Relaxed structures from a DFT study of interstitial F in BiSbTe3 (P2/m)

They can include metastable forms and reference structures, such as a clean host or a free molecule. Learned potentials proposed many of the starting structures, and made any amorphous part.

A periodic cell (Bi10FSb10Te30, charge -1), relaxed in r2SCAN+rVV10:
51
Lattice="-7.5259 8.6777 0.0044 5.0161 4.3389 10.3884 2.5098 8.6777 -10.3928" pbc="T T T"
Sb 1.218 10.829 -8.396
Bi -2.506 13.079 -8.36
Te 0.047 8.644 -6.696
Te 0.085 12.992 -6.711
Te 3.501 10.839 -6.559
Te -3.794 15.218 -6.636
Te -1.223 15.198 -3.764
Te -1.201 6.464 -3.743
Te -1.201 10.853 -3.749
Te -5.121 13.051 -3.685
Te 2.396 8.673 -3.649
Te 2.427 13.031 -3.649
Sb 1.219 6.495 -1.961
Bi -2.521 8.667 -2.036
Sb -6.253 10.833 -2.016
Sb 1.226 10.847 -1.958
Bi -2.51 13.003 -2.028
Bi 5.06 13.024 -1.993
Sb 1.224 15.153 -1.973
Bi -2.508 17.318 -2.003
Te -3.783 10.829 -0.147
Te 0.06 4.25 0.012
Te -3.756 6.564 0.025
Te -7.475 8.691 0.031
Te -0.027 8.695 0.033
Te 3.761 10.841 0.009
Te -0.044 12.991 0.025
Te -3.775 15.141 0.049
Te 3.71 15.185 -0.004
Te 0.022 17.418 -0.03
Sb -1.182 6.442 1.964
Bi 2.495 8.674 2.014
Sb 6.313 10.888 1.995
Bi 2.471 13.016 2.022
Sb -1.207 15.272 1.993
Bi 2.566 4.242 2.18
Bi -4.933 8.819 2.186
Sb -1.362 10.85 2.164
F -3.73 10.847 2.931
Te 1.236 6.484 3.749
Te -2.293 8.434 3.747
Te 5.119 8.682 3.678
Te 1.198 10.837 3.743
Te -2.316 13.228 3.742
Te 1.243 15.224 3.746
Te 3.766 6.509 6.643
Te -3.74 10.836 6.669
Te -0.07 13.018 6.667
Te -0.072 8.68 6.756
Bi 2.537 8.674 8.416
Sb -1.258 10.843 8.399

A periodic cell (Bi10FSb10Te30, charge +1), relaxed in r2SCAN+rVV10 with forces of up to 0.21 eV/Å left:
51
Lattice="-7.5259 8.6777 0.0044 5.0161 4.3389 10.3884 2.5098 8.6777 -10.3928" pbc="T T T"
Bi -2.578 12.997 -8.389
Sb 1.249 11.08 -8
Te -3.778 15.235 -6.665
Te 0.043 8.7 -6.596
Te -0.072 13.172 -6.623
Te 3.426 11.369 -5.923
Te -1.203 6.485 -3.765
Te -1.203 10.845 -3.751
Te 2.453 12.996 -3.801
Te 2.37 8.597 -3.694
Te -5.095 13.016 -3.669
Te -1.194 15.227 -3.676
Bi 5.106 12.986 -2.078
Bi -2.496 8.664 -2.032
Sb 1.263 10.797 -2.028
Bi -2.488 12.996 -2.023
Bi -2.587 17.339 -2.047
Sb 1.197 6.417 -1.928
Sb -6.246 10.832 -1.949
Sb 1.214 15.414 -1.833
Te -3.671 6.354 -0.099
Te -0.012 17.345 -0.059
Te 0.001 4.29 0.043
Te 0.004 8.683 -0.002
Te -3.772 10.855 0.001
Te 3.778 10.883 -0.015
Te 0.011 13.017 0.016
Te 3.838 15.191 0.041
Te 3.712 6.426 0.095
Bi -4.87 8.447 1.716
Sb -1.192 6.594 2.016
Bi 2.551 8.769 2.001
Sb -1.228 10.899 1.967
Bi 2.477 13.049 1.994
Sb -1.261 15.172 2.023
Sb 6.275 10.992 2.124
Bi 2.417 4.41 2.193
F 1.361 1.371 2.607
Te -2.449 8.687 3.644
Te 5.124 8.687 3.701
Te 1.206 10.882 3.749
Te -2.418 12.999 3.7
Te 1.242 6.657 3.797
Te 1.197 15.183 3.765
Te 3.882 6.433 6.547
Te -3.702 10.784 6.64
Te -0.085 8.638 6.698
Te -0.077 13.034 6.694
Bi 2.578 8.553 8.238
Sb -1.245 10.908 8.409
Te -2.478 12.936 10.312

A periodic cell (Bi10FSb10Te30, atomic moments summing to 0.6 μB), relaxed in r2SCAN+rVV10 with forces of up to 0.26 eV/Å left:
51
Lattice="-7.5259 8.6777 0.0044 5.0161 4.3389 10.3884 2.5098 8.6777 -10.3928" pbc="T T T"
Bi -2.583 12.994 -8.397
Sb 1.295 10.999 -8.011
Te -0.052 13.13 -6.65
Te -3.783 15.238 -6.672
Te 0.075 8.705 -6.61
Te 3.445 11.41 -5.918
Te -1.199 6.494 -3.771
Te 2.387 8.645 -3.677
Te -1.217 10.858 -3.743
Te -5.095 13.031 -3.661
Te 2.389 13.104 -3.723
Te -1.179 15.222 -3.678
Bi 5.069 12.99 -2.066
Bi -2.505 8.668 -2.033
Sb 1.25 10.832 -1.996
Bi -2.48 13.007 -2.011
Bi -2.573 17.307 -2.003
Sb 1.211 6.434 -1.94
Sb -6.259 10.824 -1.949
Sb 1.266 15.333 -1.869
Te -3.658 6.337 -0.115
Te 0.019 4.309 0.024
Te -0.001 8.692 0.001
Te -3.762 10.851 -0.018
Te 3.763 10.895 -0.015
Te 0.014 13.024 0.026
Te 3.85 15.188 0.041
Te -0.058 17.407 0.03
Te 3.718 6.453 0.083
Bi -4.874 8.427 1.701
Sb -1.217 6.55 1.99
Bi 2.529 8.749 2.006
Sb -1.234 10.886 1.961
Sb 6.301 10.891 2.026
Bi 2.508 13.059 2.029
Sb -1.273 15.189 2.01
Bi 2.395 4.344 2.245
F -6.048 10.116 2.518
Te -2.462 8.676 3.632
Te 5.115 8.685 3.698
Te -2.423 12.996 3.699
Te 1.234 6.644 3.785
Te 1.2 10.887 3.758
Te 1.187 15.194 3.772
Te 3.872 6.432 6.552
Te -3.717 10.787 6.644
Te -0.08 8.648 6.703
Te -0.088 13.019 6.708
Bi 2.582 8.557 8.245
Sb -1.296 10.874 8.418
Te -2.508 12.978 10.313

A periodic cell (Bi10FSb10Te30, charge +1), relaxed in r2SCAN+rVV10 with forces of up to 0.20 eV/Å left:
51
Lattice="-7.5259 8.6777 0.0044 5.0161 4.3389 10.3884 2.5098 8.6777 -10.3928" pbc="T T T"
Sb 1.349 10.875 -8.289
Bi -2.469 13.047 -8.315
Te 0.172 8.647 -6.658
Te 3.761 10.808 -6.589
Te 0.141 12.949 -6.638
Te -3.783 15.149 -6.57
Te -1.015 6.596 -3.76
Te -1.16 10.817 -3.723
Te -1.105 15.153 -3.657
Te 2.504 8.656 -3.634
Te -5.061 13.027 -3.635
Te 2.409 12.975 -3.608
F 2.217 16.45 -2.589
Bi -2.435 8.677 -1.977
Bi -2.451 12.953 -1.993
Bi 5.051 12.985 -2.004
Bi -2.394 17.358 -1.959
Sb 1.342 6.515 -1.902
Sb 1.285 10.761 -1.947
Sb -6.299 10.895 -1.929
Sb 1.15 14.896 -1.702
Te -0.069 4.336 -0.017
Te -3.725 6.469 0.009
Te -3.756 10.805 0.046
Te 3.801 10.817 0.045
Te 0.017 8.619 0.072
Te 3.797 15.127 0.096
Te -3.699 15.177 0.074
Te 0.051 17.303 0.071
Te -0.046 12.818 0.168
Sb -1.25 6.493 2.015
Bi -5.028 8.61 2.034
Sb 6.329 10.774 2.011
Bi 2.69 13.171 2.014
Sb -1.165 15.172 2.001
Bi 2.504 4.329 2.05
Bi 2.537 8.596 2.078
Sb -1.366 10.757 2.105
Te 5.158 8.628 3.71
Te -2.446 12.95 3.732
Te 1.229 6.435 3.802
Te -2.496 8.545 3.768
Te 1.286 15.193 3.788
Te 1.194 10.825 3.876
Te 0.302 9.286 6.029
Te 3.839 6.502 6.621
Te -3.682 10.845 6.643
Te -0.044 13.199 6.701
Bi 2.588 8.805 8.109
Sb -1.144 10.995 8.231
Te -2.429 12.906 10.302

A periodic cell (Bi10FSb10Te30, charge +1), relaxed in r2SCAN+rVV10 with forces of up to 0.26 eV/Å left:
51
Lattice="-7.5259 8.6777 0.0044 5.0161 4.3389 10.3884 2.5098 8.6777 -10.3928" pbc="T T T"
Te 2.392 8.857 -10.246
Bi -2.584 13.068 -8.363
Sb 1.174 10.984 -8.263
Te 0.048 8.731 -6.645
Te 3.682 10.918 -6.607
Te -0.021 13.116 -6.597
Te -3.857 15.212 -6.59
Te -1.208 6.501 -3.806
Te -1.256 15.218 -3.759
Te -1.257 10.867 -3.734
Te 2.384 12.878 -3.711
Te 2.392 8.699 -3.65
Te -5.138 13.058 -3.641
Sb 1.285 15.074 -2.191
Bi -2.491 8.585 -2.103
Bi -2.511 13.047 -2.013
Bi 4.97 12.994 -1.995
Bi -2.512 17.358 -1.98
Sb 1.227 6.527 -1.926
Sb 1.164 10.783 -1.931
Sb -6.264 10.922 -1.886
Te 0.032 13.134 -0.067
Te -0.103 4.386 0.004
Te 3.704 6.551 0.025
Te -0.055 8.687 0.042
Te 3.722 10.858 0.047
Te 3.729 15.254 -0.017
Te -3.799 6.596 0.097
Te -3.746 10.869 0.079
Te -0.041 17.414 0.054
Bi 2.528 4.192 1.891
Sb 6.247 10.884 2.02
Bi 2.504 13.117 2.037
Sb -1.26 15.264 2.014
Sb -1.377 6.6 2.096
Bi -5.101 8.679 2.071
Bi 2.45 8.747 2.076
Sb -1.201 10.921 2.079
Te 5.069 8.694 3.704
Te -2.481 8.788 3.739
Te -2.456 13.027 3.685
Te 1.227 10.958 3.814
Te 1.163 15.241 3.785
Te 1.16 6.528 3.889
Te 0.228 8.138 6.021
Te 3.913 6.451 6.673
Te -3.661 10.866 6.745
Te -0.14 13.059 6.791
F -0.279 9.545 7.876
Bi 2.488 8.561 8.158
Sb -1.388 11.127 8.739

A periodic cell (Bi10FSb10Te30, atomic moments summing to 0.6 μB), relaxed in r2SCAN+rVV10 with forces of up to 0.22 eV/Å left:
51
Lattice="-7.5259 8.6777 0.0044 5.0161 4.3389 10.3884 2.5098 8.6777 -10.3928" pbc="T T T"
Te 2.514 8.691 -10.342
Sb 1.289 10.811 -8.395
Bi -2.59 12.958 -8.204
Te 0.071 8.61 -6.735
Te 3.726 10.844 -6.622
Te 0.144 13.025 -6.594
Te -3.86 15.174 -6.596
Te -0.878 11.338 -4.426
Te -1.192 15.328 -3.774
Te -1.23 6.566 -3.745
Te 2.465 8.676 -3.734
Te -5.098 13.011 -3.695
Te 2.552 13.178 -3.735
F -2.216 10.409 -2.532
Sb 1.234 10.901 -2.295
Bi -2.387 12.994 -2.301
Sb 1.238 6.508 -1.987
Bi 5.061 13.035 -1.993
Sb 1.261 15.194 -1.961
Bi -2.52 17.359 -1.966
Sb -6.252 10.855 -1.944
Bi -2.696 8.412 -1.771
Te 0.008 8.72 -0.089
Te 3.704 10.89 -0.066
Te -3.719 15.091 -0.07
Te 0.011 4.341 -0.019
Te -0.017 13.015 -0.041
Te 3.776 15.21 0.019
Te -3.854 6.341 0.142
Te -3.816 10.848 0.094
Te 0.007 17.301 0.055
Bi 2.498 4.321 2.033
Sb -1.175 6.63 1.961
Bi -5.018 8.69 2.041
Bi 2.524 8.67 1.967
Sb 6.251 10.833 1.983
Sb -1.232 10.891 1.987
Bi 2.457 13.021 2.001
Sb -1.252 15.151 1.964
Te 1.209 6.567 3.738
Te 5.068 8.638 3.667
Te -2.384 8.682 3.667
Te 1.238 10.813 3.717
Te -2.424 12.97 3.701
Te 1.142 15.097 3.819
Te 3.844 6.51 6.629
Te -0.084 8.713 6.713
Te -3.735 10.838 6.662
Te -0.113 12.956 6.768
Bi 2.544 8.641 8.334
Sb -1.303 10.784 8.399

A periodic cell (Bi10FSb10Te30, charge -1), relaxed in r2SCAN+rVV10 with forces of up to 0.17 eV/Å left:
51
Lattice="-7.5259 8.6777 0.0044 5.0161 4.3389 10.3884 2.5098 8.6777 -10.3928" pbc="T T T"
Sb 1.316 10.899 -8.453
Bi -2.496 12.995 -8.33
Te 0.103 8.709 -6.68
Te 0.137 12.996 -6.704
Te 3.755 10.862 -6.648
Te -3.72 15.175 -6.606
F 1.466 6.481 -4.751
Te -1.475 6.47 -3.814
Te 2.538 8.974 -3.685
Te -1.139 10.822 -3.698
Te -4.995 12.643 -3.698
Te -1.218 15.164 -3.732
Te 2.43 13.046 -3.64
Sb 1.252 6.444 -2.723
Bi -2.482 8.655 -1.964
Bi -2.458 12.961 -1.985
Bi 5.058 12.98 -2.011
Bi -2.484 17.35 -1.955
Sb -6.268 10.741 -1.912
Sb 1.29 10.883 -1.895
Sb 1.221 15.174 -1.946
Te 0.044 4.353 -0.011
Te -3.732 6.489 0.032
Te 0.056 8.632 -0.001
Te -3.753 10.829 0.019
Te 3.769 15.141 0.02
Te -3.758 15.175 0.01
Te 3.803 10.834 0.053
Te 0.002 13.031 0.062
Te 0.015 17.342 0.057
Te -0.009 21.609 0.073
Sb -1.185 10.786 1.931
Sb -1.183 6.492 1.964
Bi 2.546 8.657 2.046
Sb -1.304 15.159 1.976
Bi 2.544 4.355 2.053
Bi -4.978 8.67 2.06
Sb 6.306 10.867 2.103
Bi 2.528 13.022 2.091
Te -2.369 8.637 3.686
Te 5.111 8.611 3.734
Te 1.181 10.819 3.747
Te -2.401 12.972 3.697
Te 1.233 6.489 3.78
Te 1.237 15.163 3.765
Te 3.827 6.483 6.669
Te -0.092 8.642 6.749
Te -3.672 10.816 6.659
Te -0.084 12.974 6.755
Bi 2.523 8.619 8.431
Sb -1.269 10.788 8.441

A periodic cell (Bi10FSb10Te30, charge -1), relaxed in r2SCAN+rVV10 with forces of up to 0.16 eV/Å left:
51
Lattice="-7.5259 8.6777 0.0044 5.0161 4.3389 10.3884 2.5098 8.6777 -10.3928" pbc="T T T"
Te -4.953 17.344 -10.323
Sb 1.248 10.89 -8.434
Bi -2.541 12.992 -8.431
Te 0.048 13.029 -6.754
Te 0.12 8.662 -6.741
Te -3.943 14.958 -6.63
F -2.484 17.38 -5.516
Te -1.237 6.506 -3.754
Te -1.237 10.838 -3.758
Te 2.392 8.691 -3.718
Te -5.111 12.995 -3.671
Te 2.463 13.023 -3.672
Te -1.204 15.084 -3.735
Bi -2.483 17.32 -2.145
Sb 1.229 6.507 -2.03
Bi -2.521 8.669 -2.012
Sb -6.296 10.825 -1.988
Sb 1.248 10.835 -2.031
Bi -2.524 12.935 -1.957
Bi 5.121 13.021 -1.979
Sb 1.239 15.152 -2.035
Te 3.757 10.824 -0.062
Te 0.018 4.336 -0.029
Te 0.011 8.666 -0.034
Te 0.027 13.038 -0.028
Te -3.745 15.223 -0.045
Te 3.77 15.179 -0.029
Te -0.036 17.348 -0.04
Te -3.795 6.568 0.055
Te -3.782 10.772 0.061
Sb -1.222 6.519 1.937
Sb 6.279 10.818 1.919
Sb -1.209 10.854 1.924
Bi 2.512 4.386 1.968
Bi 2.52 8.701 2.013
Bi 2.54 13.012 1.996
Sb -1.241 15.182 1.986
Bi -5.042 8.717 2.673
Te -2.41 12.971 3.65
Te 1.235 6.524 3.717
Te 5.088 8.64 3.67
Te -2.165 8.679 3.681
Te 1.243 10.867 3.722
Te 1.227 15.15 3.724
Te 1.073 2.457 3.789
Te -3.694 10.887 6.636
Te 3.803 6.534 6.665
Te -0.075 8.72 6.728
Te -0.095 13.027 6.708
Bi 2.473 8.724 8.427
Sb -1.281 10.858 8.422

A periodic cell (Bi10FSb10Te30, atomic moments summing to 0.6 μB), relaxed in r2SCAN+rVV10 with forces of up to 0.31 eV/Å left:
51
Lattice="-7.5259 8.6777 0.0044 5.0161 4.3389 10.3884 2.5098 8.6777 -10.3928" pbc="T T T"
Sb 1.331 10.804 -8.366
Bi -2.458 13.016 -8.314
Te 0.155 8.642 -6.687
Te 0.142 12.942 -6.658
Te 3.749 10.82 -6.599
Te -3.768 15.137 -6.572
Te -1.033 6.57 -3.73
Te -1.169 10.809 -3.729
Te -1.108 15.125 -3.668
Te 2.497 8.654 -3.646
Te -5.066 13.022 -3.632
Te 2.429 12.983 -3.623
F 2.186 16.392 -2.583
Bi -2.45 8.659 -1.976
Sb 1.287 10.752 -1.969
Bi -2.46 12.953 -1.98
Bi 5.067 13.005 -2.002
Bi -2.404 17.328 -1.977
Sb 1.313 6.49 -1.896
Sb -6.299 10.889 -1.919
Sb 1.154 14.861 -1.709
Te -0.052 4.376 0.011
Te -3.729 6.479 0.025
Te -7.456 8.638 -0.007
Te 3.824 10.82 0.012
Te 3.832 15.176 0.026
Te 0.063 17.309 0.049
Te 0.015 8.637 0.065
Te -3.746 10.805 0.066
Te -3.693 15.159 0.058
Te -0.054 12.799 0.182
Sb -1.245 6.479 2.03
Bi 2.543 8.64 2.038
Sb 6.343 10.783 2.003
Bi 2.641 13.124 1.984
Sb -1.18 15.165 2.012
Bi 2.481 4.335 2.056
Bi -4.998 8.626 2.077
Sb -1.31 10.769 2.108
Te 5.157 8.639 3.702
Te 1.318 10.911 3.74
Te -2.424 12.977 3.732
Te 1.23 6.497 3.804
Te -2.455 8.559 3.793
Te 1.275 15.16 3.786
Te 0.285 9.449 6.121
Te 3.839 6.512 6.62
Te -3.674 10.833 6.655
Te -0.082 13.165 6.757
Bi 2.507 8.764 8.152
Sb -1.18 10.9 8.296

A periodic cell (Bi10FSb10Te30, charge +1), relaxed in r2SCAN+rVV10 with forces of up to 0.15 eV/Å left:
51
Lattice="-7.5259 8.6777 0.0044 5.0161 4.3389 10.3884 2.5098 8.6777 -10.3928" pbc="T T T"
Sb 1.391 11.1 -8.661
Bi -2.51 13.033 -8.34
F 0.42 9.563 -7.694
Te 3.665 10.881 -6.707
Te 0.134 13.047 -6.749
Te -3.813 15.168 -6.587
Te -0.298 7.994 -5.961
Te -1.197 6.491 -3.809
Te -1.229 15.203 -3.768
Te 2.526 8.798 -3.733
Te -1.199 10.88 -3.745
Te -5.042 13.065 -3.686
Te 2.393 13.061 -3.721
Sb 1.403 6.563 -2.072
Bi 5.002 12.954 -2.057
Sb 1.183 15.12 -2.084
Bi -2.522 8.733 -2.027
Sb -6.333 10.838 -1.961
Sb 1.289 10.821 -1.958
Bi -2.463 12.995 -2.013
Bi -2.478 17.406 -1.994
Te 0.078 4.516 -0.14
Te -3.78 6.516 -0.002
Te 0.024 8.712 -0.034
Te -3.796 10.84 -0.022
Te 3.757 10.865 0.029
Te -3.74 15.214 -0.01
Te 3.755 15.207 -0.033
Te 0.096 12.989 0.06
Te -0.055 17.461 0.14
Sb -1.303 10.822 1.932
Bi 2.486 4.393 2.036
Sb -1.259 6.577 2.016
Bi -5.1 8.659 2.009
Bi 2.473 8.66 2.014
Sb -1.191 15.117 1.971
Sb 6.204 10.659 2.211
Bi 2.469 12.861 2.36
Te 5.093 8.465 3.737
Te -2.473 8.679 3.681
Te -2.433 12.987 3.67
Te 1.188 6.521 3.772
Te 1.038 10.721 3.812
Te 1.213 15.177 3.816
Te -3.714 10.86 6.609
Te 3.75 6.484 6.653
Te -0.148 8.682 6.697
Te -0.112 13.041 6.723
Bi 2.339 8.492 8.44
Sb -1.273 10.886 8.41
Te 4.999 4.386 10.348

A periodic cell (Bi10FSb10Te30, atomic moments summing to 0.6 μB), relaxed in r2SCAN+rVV10 with forces of up to 0.21 eV/Å left:
51
Lattice="-7.5259 8.6777 0.0044 5.0161 4.3389 10.3884 2.5098 8.6777 -10.3928" pbc="T T T"
Sb 1.324 10.818 -8.354
Bi -2.453 13.016 -8.307
Te 0.152 8.631 -6.689
Te 3.742 10.831 -6.589
Te 0.136 12.95 -6.639
Te -3.777 15.141 -6.575
Te -1.039 6.569 -3.722
Te -1.177 10.802 -3.727
Te -1.111 15.126 -3.691
Te 2.495 8.634 -3.644
Te 2.426 12.902 -3.626
Te -5.071 13.026 -3.631
F 2.329 16.181 -2.771
Bi -2.458 8.665 -1.966
Sb 1.281 10.724 -1.964
Bi -2.454 12.958 -1.983
Bi 5.062 13.006 -1.994
Bi -2.391 17.322 -1.98
Sb 1.311 6.489 -1.894
Sb -6.311 10.904 -1.922
Sb 1.183 14.838 -1.766
Te -0.065 4.383 0.034
Te -3.734 6.492 0.042
Te -7.477 8.672 0.021
Te 3.824 10.81 0.008
Te 3.822 15.185 0.029
Te 0.09 17.308 0.013
Te 0.002 8.63 0.088
Te -3.759 10.822 0.063
Te -3.69 15.16 0.058
Te -0.05 12.804 0.162
Bi 2.548 8.641 2.044
Sb 6.345 10.783 1.994
Bi 2.647 13.123 1.972
Sb -1.174 15.157 2.006
Bi 2.475 4.35 2.063
Sb -1.243 6.489 2.051
Bi -4.996 8.638 2.087
Sb -1.307 10.78 2.092
Te 5.164 8.634 3.702
Te 1.312 10.92 3.712
Te -2.42 12.995 3.728
Te 1.22 6.512 3.826
Te -2.449 8.588 3.804
Te 1.275 15.151 3.785
Te 0.265 9.535 6.17
Te 3.818 6.52 6.627
Te -3.672 10.847 6.672
Te -0.091 13.172 6.774
Bi 2.492 8.778 8.163
Sb -1.198 10.926 8.362

A periodic cell (Bi10FSb10Te30, charge -1), relaxed in r2SCAN+rVV10:
51
Lattice="-7.5259 8.6777 0.0044 5.0161 4.3389 10.3884 2.5098 8.6777 -10.3928" pbc="T T T"
Sb 1.247 10.802 -8.462
Bi -2.526 13.002 -8.425
Te 0.072 8.608 -6.769
Te 0.044 12.94 -6.762
Te 3.702 10.775 -6.703
Te -3.8 15.173 -6.698
Te -1.193 6.516 -3.802
Te -1.234 10.84 -3.762
Te -1.252 15.147 -3.801
Te 2.385 8.656 -3.732
Te 2.384 12.948 -3.709
Te -5.113 13.015 -3.694
Sb 1.202 15.144 -2.073
Sb 1.205 6.491 -2.002
Bi -2.437 8.646 -2.01
Sb -6.322 10.778 -2.05
Sb 1.197 10.784 -2.009
Bi 4.981 12.892 -2.003
Bi -2.569 13.029 -1.995
Bi -2.553 17.306 -2.049
Te -0.06 4.298 -0.077
Te -3.799 6.446 -0.103
Te -3.777 10.813 -0.05
Te -0.008 12.98 -0.06
Te 3.757 15.183 -0.091
Te -0.019 17.312 -0.076
Te 3.707 6.532 0.023
Te 0.035 8.633 0.027
Te 3.718 10.739 0.014
Bi 2.45 4.283 1.929
Sb -1.277 6.439 1.886
Sb 6.297 10.822 1.887
Sb -1.284 10.864 1.924
Bi 2.485 13.029 1.936
Sb -1.24 15.174 1.896
Bi -5.011 8.638 1.959
Bi 2.465 8.669 2.618
Te -2.419 8.626 3.618
Te 5.331 8.649 3.646
Te -2.482 13.004 3.619
Te 1.034 6.25 3.721
Te 1.059 11.079 3.747
Te 1.207 15.177 3.693
F 2.516 8.633 4.815
Te 3.808 6.375 6.604
Te -0.144 8.646 6.617
Te -3.769 10.79 6.581
Te -0.087 13 6.685
Bi 2.512 8.604 8.195
Sb -1.286 10.791 8.315
Te -2.505 12.994 10.326

A periodic cell (Bi20FSb20Te60, charge -1), relaxed in r2SCAN+rVV10:
101
Lattice="10.0357 4.3389 -10.3972 -2.5098 13.0166 10.3928 12.5419 4.3389 10.384" pbc="T T T"
Te 7.592 4.342 -6.698
Te 11.22 6.501 -6.631
Te 13.877 6.526 -3.754
Te 9.962 4.344 -3.692
Te 6.344 6.5 -3.724
Te 9.967 8.662 -3.661
Bi 5.052 4.318 -2.004
Sb 8.774 6.492 -1.952
Sb 16.269 6.498 -1.963
Bi 12.553 8.655 -2
Sb 8.772 10.839 -1.975
Te 3.719 2.15 -0.024
Te 7.561 4.323 0.044
Te 3.758 6.5 0.019
Te 11.284 6.471 0.038
Te 7.532 8.67 0.02
Te 15.075 8.722 -0.021
Te 11.289 10.846 0.017
Te 7.522 13.017 0.012
Te 11.289 15.179 0.008
Bi 2.495 4.325 2.03
Sb 6.292 6.488 1.998
Sb 13.847 6.564 2.01
Bi 2.482 8.67 2.03
Bi 10.032 8.653 2.037
Bi 17.558 8.702 2.026
Sb 6.279 10.837 2.021
Sb 21.34 10.831 1.981
Sb 13.818 10.874 2.007
Bi 10.025 13.009 2.039
Bi 17.562 13.048 2.024
Sb 6.278 15.174 1.999
Sb 13.829 15.209 1.987
Bi 10.002 17.339 2.025
Bi 10.077 4.226 2.183
Te 5.052 4.354 3.701
Te 5.077 8.675 3.694
Te 12.625 8.714 3.701
Te 5.069 13.014 3.699
Te 12.616 13.03 3.693
Te 20.15 12.984 3.687
Te 16.248 15.21 3.748
Te 12.57 17.354 3.694
Te 1.216 6.48 3.768
Te 8.716 6.491 3.754
Te 16.265 6.542 3.76
Te 8.715 10.839 3.763
Te 16.249 10.873 3.758
Te 8.709 15.185 3.766
Te 11.323 6.534 6.639
Te 11.373 10.843 6.631
Te 3.805 15.181 6.632
Te 11.371 15.188 6.638
Te 7.438 4.34 6.72
Te 3.823 6.497 6.66
Te -0.046 8.656 6.725
Te 7.459 8.703 6.712
Te 14.998 8.684 6.717
Te 3.846 10.838 6.66
Te 7.457 13.019 6.691
Te 14.978 13.011 6.73
Te 18.873 15.163 6.657
Te 14.966 17.336 6.735
Bi 10.042 4.349 8.343
Sb 6.261 6.514 8.401
Sb 13.788 6.512 8.377
Bi 2.532 8.677 8.382
Bi 10.037 8.717 8.378
Sb -1.263 10.849 8.399
Sb 6.276 10.861 8.417
Sb 13.767 10.858 8.418
Bi 2.556 13.022 8.389
Bi 10.037 13.037 8.36
Bi 17.563 13.004 8.381
Sb 6.292 15.188 8.406
Sb 13.767 15.184 8.444
Bi 10.036 17.347 8.362
Bi 17.569 17.365 8.36
Te 8.755 15.192 10.248
Te 8.788 6.521 10.389
Te 12.555 8.633 10.363
Te 5.031 8.703 10.406
Te 8.782 10.897 10.433
Te 5.055 13.034 10.438
Te 12.512 13.031 10.425
Te 16.303 15.189 10.402
Te 12.51 17.338 10.421
Te 16.302 19.528 10.397
Te 20.056 21.671 10.37
Sb 11.338 10.791 12.388
Sb 3.713 15.18 12.402
Bi 15.014 17.356 12.417
Bi 7.581 13.139 12.581
Sb 11.166 15.179 12.601
F 8.781 15.176 13.315
Te 13.717 15.183 14.15
Te 10.209 12.796 14.178
Te 5.968 15.189 14.236
Te 10.202 17.567 14.17
Te 8.847 15.181 17.008
Te 12.509 17.33 17.105

A periodic cell (Bi20FSb20Te60, charge +1), relaxed in r2SCAN+rVV10:
101
Lattice="10.0357 4.3389 -10.3972 -2.5098 13.0166 10.3928 12.5419 4.3389 10.384" pbc="T T T"
Te 7.585 4.341 -6.712
Te 11.182 6.467 -6.658
Te 9.959 4.32 -3.678
Te 6.32 6.5 -3.744
Te 13.828 6.486 -3.743
Te 9.907 8.643 -3.625
F 9.678 12.144 -2.682
Bi 5.016 4.346 -2.027
Sb 8.747 6.446 -1.984
Sb 16.248 6.495 -2.011
Bi 12.517 8.683 -2.019
Sb 8.658 10.614 -1.713
Te 3.723 2.169 -0.017
Te 7.487 4.304 0.024
Te 3.729 6.499 0.029
Te 11.263 6.492 0.019
Te 15.028 8.663 0.002
Te 11.265 10.82 0.032
Te 7.506 12.985 0.021
Te 7.421 8.521 0.128
Sb 13.747 15.166 1.942
Sb 13.79 6.499 1.99
Bi 10.011 8.671 2.042
Bi 17.522 8.732 2.027
Sb 6.282 10.846 1.981
Sb 13.767 10.826 1.993
Sb 21.3 10.842 1.998
Bi 10.007 12.992 2.019
Bi 17.488 13.013 1.974
Sb 6.328 15.177 2.01
Bi 10.012 17.318 1.975
Bi 2.445 4.308 2.057
Bi 9.967 4.337 2.055
Sb 6.223 6.426 2.114
Bi 2.498 8.62 2.059
Te 20.084 12.978 3.645
Te 16.244 6.537 3.73
Te 5.054 8.646 3.729
Te 12.598 8.676 3.696
Te 16.207 10.871 3.745
Te 12.589 13.013 3.675
Te 5.096 13.055 3.67
Te 16.188 15.152 3.722
Te 12.563 17.311 3.668
Te 5.006 4.237 3.753
Te 1.153 6.477 3.779
Te 8.672 6.478 3.806
Te 8.698 10.848 3.755
Te 8.723 15.187 3.755
Te 0.274 9.321 5.958
Te 3.803 6.478 6.597
Te 11.333 6.552 6.589
Te 3.928 10.922 6.611
Te 11.338 10.857 6.633
Te 3.827 15.199 6.641
Te 11.343 15.185 6.646
Te 7.407 4.303 6.685
Te 7.438 8.664 6.7
Te 14.965 8.708 6.702
Te 7.458 13.021 6.703
Te 14.953 13.007 6.71
Te 18.916 15.157 6.694
Te 14.966 17.322 6.711
Bi 2.506 8.784 8.112
Sb -1.237 11.004 8.171
Bi 10.041 4.408 8.252
Sb 6.219 6.506 8.39
Sb 13.761 6.589 8.411
Bi 10.015 8.709 8.352
Sb 6.287 10.853 8.415
Sb 13.753 10.869 8.422
Bi 2.523 13.046 8.397
Bi 10.04 13.029 8.365
Bi 17.527 13.003 8.37
Sb 6.232 15.184 8.394
Sb 13.768 15.189 8.407
Bi 10.038 17.35 8.392
Bi 17.586 17.332 8.354
Te 4.908 8.663 10.295
Te 1.224 10.825 10.334
Te 8.746 6.49 10.351
Te 12.502 8.693 10.404
Te 8.769 10.846 10.4
Te 4.985 13.004 10.377
Te 12.516 13.011 10.421
Te 8.761 15.176 10.426
Te 16.287 15.181 10.4
Te 12.524 17.337 10.42
Te 16.3 19.546 10.4
Bi 15.143 17.545 12.3
Sb 11.275 10.844 12.376
Bi 7.461 12.99 12.439
Sb 3.733 15.157 12.407
Sb 11.192 15.167 12.38
Te 10.025 12.992 14.089
Te 10.053 17.354 14.086
Te 6.146 15.155 14.155
Te 13.724 15.234 14.184
Te 8.79 15.193 16.96
Te 12.463 17.523 17.052
Te 10.045 17.273 20.654
